{"formula": "RbLaHgTe3", "sg": "Cmcm", "xc": "r2SCAN+SOC", "valence spin splitting [meV]": 0.00, "valence spin splitting coefficient α [eV Å]": 0.00, "conduction spin splitting [meV]": 0.00, "conduction spin splitting coefficient α [eV Å]": 0.00}